First-principles data

* tetragonal AuZr₂ (#139), (100)-oriented surface, film thickness 5.0 Å: r²SCAN+rVV10 density of states within about 0.2 eV of the Fermi level 1.350 states/eV per atom
* tetragonal WGe₂ (#139), (100)-oriented surface, film thickness 14.9 Å: GGA-PBEsol density of states within about 0.2 eV of the Fermi level 0.476 states/eV per atom
* tetragonal GaRu₃ (#139): GGA-PBEsol density of states within about 0.2 eV of the Fermi level 1.169 states/eV per atom, mean Fermi velocity 3.512 10⁵ m/s
* Ta2V3Si (P63/mmc), (10-10) surface, 8.6 Å film: GGA-PBE density of states within about 0.2 eV of the Fermi level 1.196 states/eV per atom
* orthorhombic InHg₃ (#59), (100)-oriented surface, film thickness 8.5 Å: GGA-PBEsol (remark: doubtful) density of states within about 0.2 eV of the Fermi level 0.431 states/eV per atom
* hexagonal ordered Mo₀.₅W₀.₅N (#187), (112̄0)-oriented surface, film thickness 4.3 Å: GGA-PBEsol density of states within about 0.2 eV of the Fermi level 0.648 states/eV per atom
* TiSi (Cmmm), (010) surface, 12.4 Å film: DFT-LDA density of states within about 0.2 eV of the Fermi level 0.683 states/eV per atom
* monoclinic SnCuAg₂ (#11): GGA-PBE density of states within about 0.2 eV of the Fermi level 0.243 states/eV per atom
* face-centered cubic Au, (001)-oriented surface, film thickness 10.2 Å: GGA-PBEsol density of states within about 0.2 eV of the Fermi level 0.265 states/eV per atom
* LaMn2Si2 (I4/mmm), (101) surface, 7.5 Å film: GGA-PBE density of states within about 0.2 eV of the Fermi level 0.831 states/eV per atom, spin polarisation near the Fermi level -5.02 %, largest spin moment on one atom 2.800 μB
* TiTaSi2 (P-6m2), (11-20) surface, 7.3 Å film: GGA-PBEsol density of states within about 0.2 eV of the Fermi level 0.779 states/eV per atom
* orthorhombic Si₃CSn₂ (#44): vdW-DF-cx density of states within about 0.2 eV of the Fermi level 0.130 states/eV per atom
* Cu, (111)-oriented film, approx. thickness 10 Å, Ni instead of the outermost Cu: PW91 density of states within about 0.2 eV of the Fermi level 0.967 states/eV per atom, spin polarisation near the Fermi level -41.80 %, largest spin moment on one atom 0.295 μB
* B2 NiMn (Pm-3m), (110) surface, 8.1 Å film: GGA-PBEsol density of states within about 0.2 eV of the Fermi level 0.647 states/eV per atom, spin polarisation near the Fermi level -19.86 %, largest spin moment on one atom 3.664 μB
* rhombohedral SnInAu (#166), (101̄1)-oriented surface, film thickness 8.0 Å: GGA-PBE density of states within about 0.2 eV of the Fermi level 0.336 states/eV per atom
* rhombohedral Al₂CS (#166): rev-vdW-DF2 (remark: doubtful) density of states within about 0.2 eV of the Fermi level 0.037 states/eV per atom
* orthorhombic NbTiGe₄ (#22): GGA-PBE density of states within about 0.2 eV of the Fermi level 0.330 states/eV per atom
* monoclinic Mo₂WNb₂ (#12), (110)-oriented surface, film thickness 8.5 Å: r2SCAN meta-GGA density of states within about 0.2 eV of the Fermi level 0.763 states/eV per atom
* tetragonal CoFeReTi (#99), (110)-oriented surface, film thickness 8.3 Å: DFT-LDA density of states within about 0.2 eV of the Fermi level 1.390 states/eV per atom, spin polarisation near the Fermi level -7.12 %, largest spin moment on one atom 0.857 μB
* trigonal Ni₂CoSi₆ (#164): GGA-PBE density of states within about 0.2 eV of the Fermi level 0.200 states/eV per atom
* rhombohedral PdFe (#166), (112̄0)-oriented surface, film thickness 4.0 Å: GGA-PBEsol density of states within about 0.2 eV of the Fermi level 0.995 states/eV per atom, spin polarisation near the Fermi level -66.38 %
* C40 VSi₂ (#181), (0001)-oriented surface, film thickness 8.5 Å: GGA-PBE density of states within about 0.2 eV of the Fermi level 0.607 states/eV per atom, spin polarisation near the Fermi level -8.54 %, largest spin moment on one atom 1.025 μB
* AlMoB MAB phase, (001)-oriented surface, film thickness 4.6 Å: DFT-LDA density of states within about 0.2 eV of the Fermi level 0.678 states/eV per atom
* CrB-type NiZr: GGA-PBE density of states within about 0.2 eV of the Fermi level 0.699 states/eV per atom, mean Fermi velocity 3.110 10⁵ m/s
* tetragonal VSb₂ (#140), (101)-oriented surface, film thickness 4.2 Å: GGA-PBEsol density of states within about 0.2 eV of the Fermi level 0.918 states/eV per atom
* AgCu2 (P-3m1), (10-10) surface, 11.7 Å film: PBEsol+D3(BJ) density of states within about 0.2 eV of the Fermi level 0.293 states/eV per atom
* ZrV2CN2 (P3m1), (11-20) surface, 6.1 Å film: r2SCAN meta-GGA density of states within about 0.2 eV of the Fermi level 0.443 states/eV per atom
* ThHg2, (11-20) film, about 7 Å thick, with Zn for the outermost Hg: GGA-PBEsol density of states within about 0.2 eV of the Fermi level 1.067 states/eV per atom
* beta-tin Si (I41/amd), (001) surface, 22.4 Å film: revPBE density of states within about 0.2 eV of the Fermi level 0.371 states/eV per atom
* anti-NiAs-type NbN, (112̄0)-oriented surface, film thickness 8.9 Å: r2SCAN meta-GGA density of states within about 0.2 eV of the Fermi level 0.311 states/eV per atom
* rhombohedral ordered Sn₀.₅Ge₀.₅ (#166): AM05 density of states within about 0.2 eV of the Fermi level 0.186 states/eV per atom, mean Fermi velocity 5.232 10⁵ m/s
* monoclinic Ag₃Ni₂ (#12), (100)-oriented surface, film thickness 7.6 Å: revPBE (remark: doubtful) density of states within about 0.2 eV of the Fermi level 0.869 states/eV per atom, spin polarisation near the Fermi level -27.47 %